Calculated properties

Task: estimate the r²SCAN+rVV10 on rev-vdW-DF2 geometries result for an ordered monolayer of the phosphonic acid C12H27O3P (R-PO(OH)2 → RPO3H* + ½ H2, R = dodecyl) on bare Cu(111) surface (1-molecule cell, 4.55 molecules/nm²) (remark: this kind of calculation missed its lab check; such changes were mostly too negative).
Answer: change in work function on coating -1.09 eV